DFT results

## tetragonal Sr2ZrTiO6 (P4mm, tetragonal), lattice parameters set to Ba2ZrTiO6 values
PBEsol results
remark: without LO-TO splitting
highest phonon wavenumber at q = 0 (without LO–TO splitting): 740 cm^-1